Compound, System, Theory, Remark, Result
step c-[CH2CH2CH2CHCH2CH2CHCH](ad) → cod(ad) + H(ad) on the (0001) facet of Ru, "cod: 1,5-cyclooctadiene", optB88-vdW//rev-vdW-DF2, the same calculation in rev-vdW-DF2 missed its lab check, Ea from the adsorbed reactant 0.60 eV
the reaction SiF2* → SiF* + F* on Mo(110) precovered with 14.3 Si per nm², 1.12 nm² cell, optB88-vdW//rev-vdW-DF2, the same calculation in rev-vdW-DF2 missed its lab check on clean surfaces' barriers; the saddle has no imaginary mode on a rigid slab, "Ea from the adsorbed reactant 0.72 eV; reverse activation barrier from the separately adsorbed products 0.60 eV; transition-state energy referenced to the vapor-phase reactant -0.83 eV; ETS(covered) − ETS(clean), both relative to the gas phase 1.21 eV"